{"formula": "polar orthorhombic (Pca21) ZrO2 with Er on 6.25% of the cation sites and compensating vacancies on 1.56% of the O sites", "case": "stress-free, one quasi-random Zr30Er2O63 cell, lowest unconstrained path found for polarization reversal in 32 formula units", "xc": "r2SCAN", "remark": "not checked against measurements", "ferroelectric switching barrier [meV per formula unit]": 27.5}
{"formula": "bixbyite In2O3(111) with 3.4 bridging OH nm⁻², after F substitution of 3.4 OH nm⁻²", "case": "1.78 nm² cell", "xc": "rev-vdW-DF2//r²SCAN+rVV10", "modification-induced vacuum level shift, measured against the potential deep inside the slab [eV]": 1.50}